First-principles data

Compound  System  Functional  Remark  Result
clean TiN(100)  reaction Ru(tmm)(CO)3 → Ru(tmm)(CO)2* + CO* (Ru(tmm)(CO)3 = tricarbonyl(trimethylenemethane)ruthenium) at a full inhibitor layer of 1,3-dimethylimidazol-2-ylidene (bound by IMe → C5H7N2* + ½ H2; 3.4 per nm²), less one molecule per cell,, 1.78 nm² cell, gas at 10 Pa  transition-state theory on optB88-vdW//r²SCAN+rVV10  not checked against measurements; a higher saddle may lie on the way; an unconfirmed saddle; its electronic state is in doubt; with estimated vibrations  Arrhenius activation energy of the reaction from the adsorbed state at 250 °C 1.36 eV; log10 of the rate constant from the adsorbed state in s⁻¹ at 250 °C -1.8; base-10 logarithm of the reverse rate coefficient in s⁻¹ at 250 °C 3.0; base-10 logarithm of the per-site forward rate in s⁻¹ at 250 °C, assuming no reverse reaction -7.7
Cu2O(100) with 5.6 bridging OH per nm² (a model of copper's native oxide), carrying the product of O-H* + WF6 → O-WF5* + HF  reaction WF5* + H2 → WHF4* + HF, 1.43 nm² cell  HSE06-D3(BJ)//r²SCAN+rVV10  not checked against measurements; the path was followed in a higher electronic state  reaction barrier from the adsorbed state 1.60 eV; transition-state energy referenced to the reactants at infinite separation 1.49 eV; reaction energy before product desorption, relative to the separated reactants 1.33 eV; product desorption energy 0.13 eV
monoclinic HfO₂(001) (aminated, bridging NH₂: 3.8 nm⁻², bridging OH: 3.8 nm⁻²)  reaction O-H* + Ru(tmm)(CO)3 → O-Ru(CO)3(tmm·H)* (Ru(tmm)(CO)3 = tricarbonyl(trimethylenemethane)ruthenium), 1.06 nm² cell  HSE06-D3(BJ)//r²SCAN+rVV10  r2SCAN+rVV10 missed its lab check on barriers; a lower path may exist; a lower, reacted state exists; crowded by its periodic images; the slab has a lower form  reaction barrier from the adsorbed state 2.61 eV
Ru(0001) (clean surface)  reaction Ru(acac)3 → C15H20O6Ru* + H* (by C-H scission; Ru(acac)3 = tris(acetylacetonato)ruthenium) at a full inhibitor layer of (dimethylamino)trimethylsilane (bound by SiMe3(NMe2) → SiC5H14N* + ½ H2; 1.9 per nm²), 1.57 nm² cell, gas at 10 Pa  transition-state theory on r²SCAN+rVV10  not checked against measurements; an unconfirmed saddle; assumes that the H is carried off; the inhibitors move aside, over an unknown barrier; with estimated vibrations  log10(net TOF / s⁻¹) at 150 °C, without competing reactions -4.6; log10(net TOF / s⁻¹) at 250 °C, without competing reactions -5.0; log10(net TOF / s⁻¹) at 350 °C, without competing reactions -5.3
hydroxylated m-ZrO₂(1̄11) with 4.5 bridging OH/nm²  reaction O-H* + HfCl4 → O-HfCl3* + HCl at a full inhibitor layer of acetic acid (bound by AcOH + OH* → C2H3O2* + H2O; 4.5 per nm²), less one molecule per cell,, 1.33 nm² cell, gas at 10 Pa  transition-state theory on HSE06-D3(BJ)//r²SCAN+rVV10  not checked against measurements; with estimated vibrations  Arrhenius activation energy of the reaction from the adsorbed state at 250 °C 0.78 eV; log10 of the rate constant from the adsorbed state in s⁻¹ at 250 °C 5.6; base-10 logarithm of the reverse rate coefficient in s⁻¹ at 250 °C 10.5; Arrhenius activation energy for product desorption into the gas phase at 250 °C 0.62 eV; common logarithm of k_des in s⁻¹ for the volatile product at 250 °C 9.3; log10 of the fraction of impinging molecules that react at 250 °C 0.0
amorphous SiO₂ with 4.1 OH/nm²  reaction O-H* + MoO2Cl2 → O-MoO2Cl* + HCl at a full inhibitor layer of phenylphosphonic acid (bound by PhPO3H2 + OH* → PC6H6O3* + H2O; 3.4 per nm²), 1.45 nm² cell, gas at 10 Pa  transition-state theory on r²SCAN+rVV10  not checked against measurements; a higher saddle may lie on the way; a surface atom is drawn up, over an unknown barrier; an unconfirmed saddle; one patch of a glass that a learned potential made; the slab has a lower form; with estimated vibrations  log10(net TOF / s⁻¹) at 250 °C, without competing reactions -13.2; log10(net TOF / s⁻¹) at 400 °C, without competing reactions -10.5; log10(net TOF / s⁻¹) at 550 °C, without competing reactions -8.7
W(110) (clean surface)  tris(cyclopentadienyl)lanthanum adsorbed on a full inhibitor layer of aniline (bound by aniline → C6H6N* + ½ H2; 2.7 per nm²), 1.48 nm² cell, gas at 10 Pa  transition-state theory on r²SCAN+rVV10  not checked against measurements; with estimated vibrations  base-10 logarithm of the equilibrium fractional coverage of the intact adsorbate at 250 °C, without reactions -2.1
Cu(111) (clean surface)  HfCl4 adsorbed on a full inhibitor layer of FC6H4NH2 (bound by FC6H4NH2 → C6H5NF* + ½ H2; 5.4 per nm²), less one molecule per cell,, 1.48 nm² cell  transition-state theory on optB88-vdW//r²SCAN+rVV10  not checked against measurements; with estimated vibrations  molecular desorption activation energy from the local Arrhenius slope at 250 °C 0.48 eV; log10 k_des (k_des in s⁻¹) for desorption of the intact molecule at 150 °C 11.1; log10 k_des (k_des in s⁻¹) for desorption of the intact molecule at 250 °C 12.2; log10 k_des (k_des in s⁻¹) for desorption of the intact molecule at 350 °C 13.0
Co(0001) (clean surface)  reaction Ru(tmm)(CO)3 → C7H5O3Ru* + H* (by C-H scission; Ru(tmm)(CO)3 = tricarbonyl(trimethylenemethane)ruthenium) at a full inhibitor layer of acetylacetone (enol) (bound by Hacac → C5H7O2* + ½ H2; 2.7 per nm²), 1.47 nm² cell, gas at 10 Pa  transition-state theory on optB88-vdW//r²SCAN+rVV10  not checked against measurements; an unconfirmed saddle; the inhibitors move aside, over an unknown barrier; the top may be a constrained point on the way into the layer; with estimated vibrations  log10 of the rate constant from the adsorbed state in s⁻¹ at 250 °C -5.4; base-10 logarithm of the reverse rate coefficient in s⁻¹ at 250 °C 6.7
AlN(0001), with NH2 on three in four of the top Al atoms and NH3 on the rest, carrying the product of RuCpEt(CO)2 → Ru(C5H5)Et(CO)* + CO  reaction Ru(C5H5)Et(CO)* + H2 → Ru(C5H5)Et(CO)(H2) (which leaves the surface, with the co-reactant's H-H bond parted), 1.00 nm² cell, gas at 10 Pa  transition-state theory on optB88-vdW//r²SCAN+rVV10  not checked against measurements; the polar slab has an unscreened field; the precursor's own reaction is doubtful  log10(net TOF / s⁻¹) at 150 °C, without competing reactions -2.2; log10(net TOF / s⁻¹) at 250 °C, without competing reactions -0.8; log10(net TOF / s⁻¹) at 350 °C, without competing reactions 0.2; log10(net TOF / s⁻¹) at 450 °C, without competing reactions 0.9
amorphous Ta₂O₅ at 4.7 OH·nm⁻² bearing the O-MoO₂(acac)* species left when MoO₂(acac)2 reacts with O-H* and gives off Hacac  reaction MoO2(acac)* + H2 → MoHO(OH)(acac)*, 1.27 nm² cell  ωB97M-V//r²SCAN+rVV10  not checked against measurements; one patch of a glass that a learned potential made; the precursor's own reaction is doubtful; the reference surface relaxed to a lower form; the slab has a lower form  reaction barrier from the adsorbed state 1.80 eV; transition-state energy referenced to the reactants at infinite separation 1.66 eV; reaction energy before product desorption, relative to the separated reactants 0.64 eV
pristine cubic TaN(100), distorted  reaction Hf(NMe2)4 → C8H23HfN4* + H* (by C-H scission, on the surface's metal atoms; Hf(NMe2)4 = tetrakis(dimethylamido)hafnium) at a full inhibitor layer of aniline (bound by aniline → C6H6N* + ½ H2; 3.9 per nm²), 1.54 nm² cell, gas at 10 Pa  transition-state theory on rev-vdW-DF2//r²SCAN+rVV10  not checked against measurements; a product has no bond to the surface, and might desorb; from a constrained structure, not a true saddle; its electronic state is in doubt; the ideal slab's distortion is peculiar to this cell; with estimated vibrations  log10(net TOF / s⁻¹) at 150 °C, without competing reactions -32.4; log10(net TOF / s⁻¹) at 250 °C, without competing reactions -27.9; log10(net TOF / s⁻¹) at 350 °C, without competing reactions -24.8
amorphous Al₂O₃ with 7.2 OH/nm²  reaction C6H12BO3* + H* → C6H13BO3 at a full inhibitor layer of pinacolborane (bound by HBpin + H* → BC6H12O2* + H2; 2.7 per nm²), 1.11 nm² cell  transition-state theory on rev-vdW-DF2//r²SCAN+rVV10  r2SCAN+rVV10 missed its lab check on layers' densities and losses; one patch of a glass that a learned potential made; the slab has a lower form  log10(net TOF / s⁻¹) at 150 °C, without competing reactions 4.9; log10(net TOF / s⁻¹) at 250 °C, without competing reactions 7.4; log10(net TOF / s⁻¹) at 350 °C, without competing reactions 8.7; log10(net TOF / s⁻¹) at 450 °C, without competing reactions 9.3
clean NiAl(110)  reaction Hf(OtBu)4 → C16H35HfO4* + H* (by C-H scission; Hf(OtBu)4 = tetrakis(tert-butoxo)hafnium), 0.92 nm² cell, gas at 10 Pa  transition-state theory on r²SCAN+rVV10  this method missed its lab check on sticking probabilities; crowded by its periodic images  Arrhenius activation energy of the reaction from the adsorbed state at 250 °C 0.74 eV; log₁₀ of the Arrhenius prefactor for the surface reaction starting from the adsorbed state, in s⁻¹, at 250 °C 12.7; log10 of the rate constant from the adsorbed state in s⁻¹ at 250 °C 5.6; base-10 logarithm of the reverse rate coefficient in s⁻¹ at 250 °C 10.6; log10 of the fraction of impinging molecules that react at 250 °C -0.7
amorphous WO₃ with an OH density of 4.1 nm⁻², as a model of native W oxide  reaction [C4H9O3P]H* + Ru(EtCp)2 → [C4H9O3P]Ru(EtCp)* + EtCpH (Ru(EtCp)2 = bis(ethylcyclopentadienyl)ruthenium) at a full inhibitor layer of butylphosphonic acid (bound by BuPO3H2 + OH* → PC4H10O3* + H2O; 1.4 per nm²), 1.46 nm² cell  optB88-vdW//r²SCAN+rVV10  not checked against measurements; an electron may have moved between the precursor and the surface; may be too low, as electrons probably enter the slab's coarsely sampled conduction band; one patch of a glass that a learned potential made  transition-state energy referenced to the reactants at infinite separation 1.09 eV
OH/H-terminated Si(100)-(2×1) (one of each per dimer, all OH on the same side of the dimer row)  methoxo(methyl)bis(methylcyclopentadienyl)hafnium adsorbed, 1.18 nm² cell, gas at 10 Pa  transition-state theory on r²SCAN+rVV10  not checked against measurements  base-10 logarithm of the equilibrium fractional coverage of the intact adsorbate at 250 °C, without reactions -6.9